MnAl2Br2Cl6 (C2/m, #12) by r²SCAN+U+rVV10 => average Bader volume of Mn 11.8 Å^3, average Bader volume of Al 4.7 Å^3, average Bader volume of Br 36.6 Å^3, average Bader volume of Cl 33.7 Å^3